Calculated properties

DFT (r2SCAN) run on BaGe6N8 in Imm2, orthorhombic finished: NLO coefficient d_powder = 3.96 pm/V, largest second-harmonic generation d coefficient for all-parallel polarisations = 8.92 pm/V, Miller coefficient = 0.056 pm/V
HSE06+SOC run on ytterbium magnesium iron hydride Yb4Mg4Fe3H22 in P-43m, cubic finished: undoped Seebeck coefficient at 900 K = -775 μV/K
r2SCAN+SOC run on stannite CZSiS in I-42m, tetragonal, holes finished: 300 K Seebeck coefficient when doped to 1e+18 carriers per cubic centimeter = 563 μV/K, 300 K Seebeck coefficient when doped to 1e+19 carriers per cubic centimeter = 368 μV/K, 300 K Seebeck coefficient when doped to 1e+20 carriers per cubic centimeter = 190 μV/K, 300 K Seebeck coefficient when doped to 1e+21 carriers per cubic centimeter = 90 μV/K
r2SCAN+SOC run on cesium hexaiodotellurate(IV) in Fm-3m, cubic, electrons as charge carriers finished: 300 K Seebeck coefficient when doped to 1e+18 carriers per cubic centimeter = -454 μV/K, 300 K Seebeck coefficient when doped to 1e+19 carriers per cubic centimeter = -261 μV/K, 300 K Seebeck coefficient when doped to 1e+20 carriers per cubic centimeter = -99 μV/K, 300 K Seebeck coefficient when doped to 1e+21 carriers per cubic centimeter = -22 μV/K
r2SCAN+rVV10 run on stannic sulfide in R-3m, rhombohedral, calculated at 600 K finished: lattice contribution to the thermal conductivity = 4.9 W/mK, isotopically pure lattice thermal conductivity = 5.0 W/mK, lattice thermal conductivity at a crystallite size of 100 nm = 3.7 W/mK, lattice thermal diffusivity (D_lat) = 2.8 mm²/s, volumetric heat capacity at constant volume = 1.74 MJ/(m³ K), anharmonic linewidth/frequency (heat-capacity-weighted, %) = 4.1
r2SCAN+rVV10 run on titanyl fluoride in C222_1, orthorhombic, calculated at 600 K finished: median group velocity of heat-carrying phonons along the direction of highest thermal conductivity = 3.1 km/s, median phonon lifetime (heat-carrying modes, κ_max direction) = 1.5 ps
DFT (r2SCAN) run on ordered Cd0.2Zn0.8O in I-4m2, tetragonal finished: largest linear electro-optic coefficient = 6.22 pm/V, largest EO figure of merit n³r = 73.2 pm/V, highest n³r normalized by the relative permittivity in the field direction = 7.14 pm/V
hybrid DFT (HSE06) run on CuAl3P2Se2 in P-4m2, tetragonal finished: electronic dielectric constant = 6.74, refractive index (RI) = 2.60, double refraction = 0.030, sub-gap reflectivity R = 0.197, electronic contribution to the polarizability = 26.4 Å³ per formula unit
DFT (r2SCAN) run on Pd3Bi2S2 in I213 finished: bulk resistivity at room temperature = 40.0 uOhm cm
DFT (r2SCAN) run on Hf4CN3 in Pm-3m finished: ħΩ_p = 7.5 eV, root-mean-square Fermi velocity = 0.99 ×10⁶ m/s, logarithmic moment ωln of the Eliashberg function = 27 meV, root-mean-square phonon energy ħω_2 weighted by electron–phonon coupling = 41 meV, EPC constant λ × second moment of the phonon energy ⟨ω²⟩ = 1100 meV², energy below which phonons contribute 50% of the EPC constant λ = 20 meV
DFT (r2SCAN) run on double perovskite Ba2ScTaO6 in Fm-3m finished: Ba root mean square displacement (1D RMSD) at 298 K = 0.076 Å, Sc root mean square displacement (1D RMSD) at 298 K = 0.061 Å, Ta root mean square displacement (1D RMSD) at 298 K = 0.052 Å, O root mean square displacement (1D RMSD) at 298 K = 0.084 Å
DFT (r2SCAN) run on potassium tetrathioantimonate in Cmc2_1, orthorhombic finished: average high-frequency dielectric constant ε∞ = 3.70, average static dielectric constant = 7.0, average polar optical phonon (POP) energy = 24 meV, ⟨ħω_ph⟩ = 21 meV